Formula & Symmetry & Case & Theory & Remark & Result \\
\hline
tetragonal WIrO$_6$ & P4/mmm & under uniaxial strain of +2.4% in the [001] direction, other dimensions fixed & DFT-PBE & - & density of states N(E) averaged over approximately E$_F$ ± 0.2 eV 0.409 states/eV per atom \\
trigonal GaBiO$_4$ & P3$_1$21 & - & MACE-MPA-0 (machine-learned potential) & - & elastic stiffness coefficient c$_{44}$ 1.94 GPa; Poisson's ratio (Hill) 0.405; speed of sound (longitudinal, polycrystalline) 2.307 km s⁻¹; transverse elastic wave velocity in the polycrystal 0.923 km s⁻¹; elastic-constant Debye temperature T$_D$ 122.3 K \\
Sc4AlN5 & R-3m & +3% biaxial strain in the (0001) plane & DFT-PBE & - & lattice constant a 3.236 Å; cell parameter along the c axis 37.87 Å; ρ 4.015 g/cm3; average distance from each atom to its closest neighbor 2.246 Å; shortest Sc–neighbor distance in the first coordination shell 2.271 Å; first-shell Sc bond distance (max.) 2.276 Å \\
Si5C3Ge2 & R3m & - & AM05 & - & density of states N(E) averaged over approximately E$_F$ ± 0.2 eV 0.184 states/eV per atom \\
CaMg2Sb2 & P-3m1 & - & DFT-PBEsol & - & directionally averaged hole effective mass (harmonic mean) 0.204 m_e; Voigt–Reuss–Hill shear modulus 27.45 GPa; Young's modulus (Voigt–Reuss–Hill average) 67.82 GPa; elastic stiffness coefficient c$_{11}$ 82.72 GPa; elastic stiffness coefficient c$_{12}$ 29.68 GPa \\
hexagonal CsMgCl3 & P63/mmc & -0.5% biaxial strain in the (0001) plane & PBEsol+D3(BJ) & - & strain energy 0.335 meV atom⁻¹; half-trace of the in-plane stress tensor (compression negative) -0.275 GPa \\
tetragonal In$_2$ScAlN$_4$ & I-4 & - & MACE-MPA-0 (machine-learned potential) & - & min. optical phonon freq. at Γ (imag. as negative) 127.3 cm⁻¹ \\
rhombohedral SrLa$_2$SnO$_6$ & R32 & - & LAK & - & calculated E$_{gap}$ 2.1 eV \\
Fe2GaN3 & Imm2 & +1.2% biaxial strain in the (100) plane & DFT-PBE & - & lattice constant a 3.078 Å; length of lattice vector b 9.557 Å; cell parameter along the c axis 4.277 Å; ρ 5.898 g/cm3; average distance from each atom to its closest neighbor 1.864 Å; shortest N–neighbor distance in the first coordination shell 1.839 Å \\
Sn2S3Te & - & sheet & DFT (r2SCAN) & doubtful: the cells may differ in a second way, such as a distortion that only some of them made, so their differences needn't come from the stated change & calculated E$_{gap}$ 0.0 eV \\
Nd2Mn4Al3 & Cmce & - & DFT-PBE & - & volume 18 Å3/atom \\
HfMoO4 & Cmmm & - & DFT-PBEsol & - & net spin moment 0.3 μ_B/atom \\